DFT results

We ran r2SCAN meta-GGA on CaCuAs (P63/mmc, no. 194) and found that its V/N is 19.8 A^3/atom.

When MnFeF5 (P4/n, no. 85) is calculated with r²SCAN+U, the magnetization M is 0.00 μB per atom.

We ran r²SCAN with spin-orbit coupling on WS2 (R-3m) and found that its VBM spin splitting (r2SCAN) is 0.000 meV, its Rashba parameter at the VBM (r2SCAN) is 0.00 eV Å, its r2SCAN spin splitting at the conduction band minimum is 0.000 meV, its Rashba coupling strength αR at the bottom of the conduction band in r2SCAN is 0.00 eV Å and its valley splitting at the valence band maximum (r2SCAN) is 0.000 meV.

We ran r2SCAN meta-GGA on gamma-MoC (P-6m2) and found that its G-modulus is 254 GPa and its Young's modulus of elasticity is 618 GPa.

When Cu2Mn2GeTe4 (Fmm2, no. 42) is calculated with r2SCAN meta-GGA, the V/N is 27.4 A^3/atom.

When Ni2PdI6 (P-31m, no. 162) is calculated with r²SCAN+rVV10, the largest atom-resolved magnetic moment is 1.41 μ_B, the magnetic polarization J is 0.00 T and the min(E_non-FM) − EFM is -23 meV per magnetic atom.

We ran r²SCANh on LuCd2TaO6 (R3, no. 146) and found that its V/N is 13.1 A^3/atom.

When Mg2P3Br (C2/c, no. 15) is calculated with r²SCANh, the theoretical minimum direct band gap is 2.61 eV, the ρ is 2.69 g/cc and the decomposition energy ΔEd (compound minus competing phases) is 75 meV per atom.

When Ba2PdI4 (P4/mmm, no. 123) is calculated with r²SCAN+rVV10, the ρ is 5.34 g/cc, the decomposition energy ΔEd (compound minus competing phases) is 378 meV per atom, the cohesive energy is 3.52 eV/atom and the density of states at the Fermi level is 0.30 per eV per atom.

We ran r2SCAN meta-GGA on Y2Sc5Cl10 (Cm, no. 8) and found that its heat of formation is -2.00 eV/atom.

We ran r2SCAN meta-GGA on technetium trioxide (TcO3) (Pm-3m, no. 221) and found that its heat of formation is -1.45 eV/atom.

We ran r²SCAN+rVV10 on Rb3Bi2Br9 (P1, no. 1) and found that its V/N is 35.9 A^3/atom.